Simulation summary

formula	symmetry	functional	net spin moment [μ_B/atom]
magnesium zinc oxide (Mg<sub>3</sub>ZnO<sub>4</sub>)	C2/m	r2SCAN	0.0